Calculated properties

Crystal; Symmetry; Case; Functional; Remark; Result
TaRhSi; #62; Ti replacing Ta, 1-in-8 replacement; r2SCAN+SOC; doubtful: the average over energy may be far from the value at the Fermi level itself, and can even change the other way; mean density of states in a window of roughly ±0.4 eV centred on EF 0.379 states/eV per atom
Sr2MnO3Cl; P4/nmm; -; r2SCAN+rVV10; -; "mean density of states in a window of roughly ±0.4 eV centred on EF 0.163 states/eV per atom; spin polarization around the Fermi energy 100 %; maximum spin magnetic moment on a single atom 3.425 μB"
Ba2Rh; #164; neutral H interstitial, supercell of 27 atoms; PBEsol; -; mean density of states in a window of roughly ±0.4 eV centred on EF 0.633 states/eV per atom
La2Zn4Ga3Sn; #21; -; r2SCAN+SOC; -; mean density of states in a window of roughly ±0.4 eV centred on EF 0.261 states/eV per atom
Zr4Ru7Ge6; Im-3m; neutral Zr vacancy, 34-atom cell; r2SCAN+D3(BJ)-ATM; -; mean density of states in a window of roughly ±0.4 eV centred on EF 0.628 states/eV per atom
HfWRuC; #187; neutral H interstitial, supercell of 32 atoms; PBEsol; -; mean density of states in a window of roughly ±0.4 eV centred on EF 0.502 states/eV per atom
CaCr2B6; #71; -; OFR2; -; mean density of states in a window of roughly ±0.4 eV centred on EF 0.439 states/eV per atom
ScRh4Ga3; #166; -; mBEEF; -; mean density of states in a window of roughly ±0.4 eV centred on EF 0.314 states/eV per atom
La2ScPdO6; #12; -; HSE06; -; mean density of states in a window of roughly ±0.4 eV centred on EF 0.239 states/eV per atom
Pt2CuGa; I4/mmm; neutral Cu-on-Pt antisite, 32-atom cell; r2SCAN; -; mean density of states in a window of roughly ±0.4 eV centred on EF 0.246 states/eV per atom
La2Pd3TiGe4; #115; neutral missing Pd atom (4-fold site), supercell of 30 atoms; r2SCAN; -; mean density of states in a window of roughly ±0.4 eV centred on EF 0.485 states/eV per atom
Sc5Co2Au; #69; -; HSE06; -; mean density of states in a window of roughly ±0.4 eV centred on EF 0.656 states/eV per atom
Yb2CdS4; #141; Bi replacing Cd, 1-in-4 replacement; PBEsol; doubtful; mean density of states in a window of roughly ±0.4 eV centred on EF 3.586 states/eV per atom
Ta6WMo5; #12; Hf replacing Mo (site 3 of 3), 1-in-10 replacement; optPBE-vdW; -; mean density of states in a window of roughly ±0.4 eV centred on EF 0.790 states/eV per atom
Ir2NiCu2Al3; #35; Co replacing Ni, 1-in-4 replacement; r2SCAN; -; "mean density of states in a window of roughly ±0.4 eV centred on EF 0.473 states/eV per atom; spin polarization around the Fermi energy 0.73 %; total magnetic moment per cell 1.76 μB; maximum spin magnetic moment on a single atom 1.973 μB"
Fe2Pt; #62; neutral B interstitial, supercell of 24 atoms; PBEsol; -; "mean density of states in a window of roughly ±0.4 eV centred on EF 1.017 states/eV per atom; spin polarization around the Fermi energy -25.95 %; total magnetic moment per cell 43.12 μB; maximum spin magnetic moment on a single atom 2.741 μB"
Sc4PtPd2Zn; #166; -; r2SCAN; -; mean density of states in a window of roughly ±0.4 eV centred on EF 0.658 states/eV per atom
NbPt2S3Te3; Cm; -; r2SCAN+rVV10; -; mean density of states in a window of roughly ±0.4 eV centred on EF 0.498 states/eV per atom
TaNbMoP3; #8; neutral missing Mo atom, supercell of 36 atoms; OFR2; -; mean density of states in a window of roughly ±0.4 eV centred on EF 0.365 states/eV per atom
MgLa2Zn3Al4; #21; -; PBEsol; -; mean density of states in a window of roughly ±0.4 eV centred on EF 0.341 states/eV per atom
Sc4Rh2PdZn; #166; neutral Rh-on-Pd antisite defect, supercell of 32 atoms; GAM; -; mean density of states in a window of roughly ±0.4 eV centred on EF 0.663 states/eV per atom
CoCu; #156; Ni replacing Co (site 5 of 7), 14.3% Ni-doped; WC; -; "mean density of states in a window of roughly ±0.4 eV centred on EF 0.789 states/eV per atom; spin polarization around the Fermi energy -51.36 %; total magnetic moment per cell 10.02 μB; maximum spin magnetic moment on a single atom 1.648 μB"
bcc Nb; -; substitutional Ba impurity, 6.25% Ba-doped; HSE06; -; mean density of states in a window of roughly ±0.4 eV centred on EF 1.049 states/eV per atom
Ti7VSi8; Pmmm; Mn substituting for Ti (site 5 of 5), 1 in 14; r2SCAN; -; "mean density of states in a window of roughly ±0.4 eV centred on EF 0.580 states/eV per atom; spin polarization around the Fermi energy 0.63 %; total magnetic moment per cell 3.377 μB; maximum spin magnetic moment on a single atom 3.190 μB"